GGA-PBEsol predicts that In₄AlN₅ in C2/m, no. 12 has a transverse wave speed cT in a polycrystalline solid of 3.799 km s⁻¹ and an elastic-constant Debye temperature TD of 553.1 K.
vdW-DF-C09 predicts that N incorporated on the O sublattice (site 2 of 2) in CrAlO₂Cl₂ in Pmm2, no. 25 (25% N substitution) has a net magnetic moment of the simulation cell (spin only) of 5 μB and a highest spin moment of any atom of 2.495 μB.
r²SCAN predicts that Bi incorporated on the Zr sublattice (3-fold site) in ZrWN₂ in P-6, no. 174 (16.7% Bi substitution) has a cell parameter a of 5.325 Å, a unit-cell parameter c of 5.851 Å, an average distance from the impurity site to the 3 nearest atoms of 2.361 Å and a volumetric strain based on volume per atom of 1.784 %.
MACE-MPA-0 (machine-learned potential) predicts that the (100) face of rutile ruthenium dioxide (11.2 Å thin film) has a surface energy γ of 1.31 J/m^2.
GGA-PBEsol gives Ta2TiVC4 in C2/m a cell volume per atom of 10.2 Å³ per atom.
HSE06 gives NaLi₂Sc₃N₃Cl₃ in Cm, no. 8 (remark: doubtful: it includes the strain energy of another functional's geometry) a mixing energy relative to NaScNCl and LiScNCl in the R3m structure of 3.952 meV atom⁻¹.
r²SCAN gives Ga incorporated on the Al sublattice in WAl₁₂ in Im-3, no. 204 (on 1 of 24 sublattice sites) a D(E) averaged from about 0.4 eV below to about 0.4 eV above EF of 0.308 states/eV per atom.
optB88-vdW predicts that the (010) face of Ta₂AsP in Imm2, no. 44 (8.4 Å thin film) (remark: doubtful: it includes the strain energy of another functional's geometry) has a surface energy γ of 2.72 J/m^2.
LAK predicts that Cu incorporated on the Mg sublattice in parascandolaite (potassium magnesium fluoride) (25% Cu substitution) has a net magnetic moment of the simulation cell (spin only) of 1 μB and a highest spin moment of any atom of 0.811 μB.
GGA-PBE gives Mg₃Zn₂CdS₃Se₃ in Cm, no. 8 a calculated density of 3.697 g/cm^3, a nearest-neighbor distance averaged over all atoms of 2.465 Å, a cell parameter a of 7.085 Å, a lattice parameter b of 12.29 Å, a unit-cell parameter c of 7.100 Å and a conventional unit cell angle β of 109.3 °.
In the lab, bulk RbCl (NaCl structure, Fm-3m) shows a band gap of 8.5 eV. PBE+D3(BJ) gives the (001) face of rock-salt rubidium chloride (6.5 Å thin film) a computed energy band gap of 4.79 eV.
MS2 predicts that Ta incorporated on the Hf sublattice in HfZr₃N₄ in Pm-3m, no. 221 (on 1 of 4 sublattice sites) has a D(E) averaged from about 0.4 eV below to about 0.4 eV above EF of 0.302 states/eV per atom.